{"compound": "reaction Cu(iPr-amd)* → Cu(CH3CH(CH2)NC(CH3)NCH(CH3)CH3)* + H* on Al-terminated θ-CuAl2(001) precovered with 15.9 Al per nm²", "system": "1.83 nm² cell, iPr-amd: N,N'-diisopropylacetamidinate", "method": "rev-vdW-DF2", "remark": "this method missed its lab check on clean surfaces' barriers; the clean surface was searched harder than the layer", "energy of the transition state less that on the clean surface, both relative to the gas [eV]": 0.24}
{"compound": "gaseous germanium tetrafluoride (GeF4)", "system": "F atom (bonded to Ge; one of 4 alike), isolated molecule", "method": "PBEsol ΔSCF on r2SCAN+rVV10 geometries", "core-level F 1s binding energy (from the vacuum level, calibrated to one measured line) [eV]": 693.83, "core-level F 1s binding-energy shift (relative to F bonded to H in gaseous HF) [eV]": -0.48}
{"compound": "a-SiO2 with a surface OH coverage of 4.1 per nm²", "system": "HfI4 adsorbed, 1.45 nm² cell, gas at 10 Pa", "method": "transition-state theory on optB88-vdW//r2SCAN+rVV10", "remark": "not checked against measurements; one patch of a glass that a learned potential made; the reference surface relaxed to a lower form; the slab has a lower form", "log10 of the equilibrium fractional coverage by the intact molecule, ignoring reactions (250 °C)": -2.4}
{"compound": "bare (10-10)-oriented wurtzite ZnO surface", "system": "etch step COF2(g) → COF (on 1 O and 1 Zn) + F (on 2 Zn) (COF2 breaking its C-F bond), 1.34 nm² cell", "method": "r2SCAN+rVV10", "remark": "not checked against measurements; the path starts from an adduct; the saddle covers only a later part of the step; the saddle covers only part of the step", "reverse barrier [eV]": 1.04}